DFT results

HSE06 hybrid DFT gives S substituting for Se (site 2 of 3) in Na2GeSe3 (P21/c) (1 in 12) a substitutional energy of -0.10 eV.
HSE06 hybrid DFT gives a hydrogen dopant on a nitrogen site (site 6 of 6) in HfZr4NbN6 (P3m1) (1/18 substitution) a substitutional energy of 1.63 eV.
OFR2 predicts that a zinc dopant on a germanium site in chalcopyrite cadmium germanium phosphide (I-42d) (1/8 substitution) (remark: doubtful: it includes the strain energy of another functional's geometry) has a substitutional energy of 1.05 eV.
HSE06 hybrid DFT gives Sn substituting for Ga in Sr4GaSi3 (Pmm2) (1 in 4) a substitutional energy of -0.35 eV.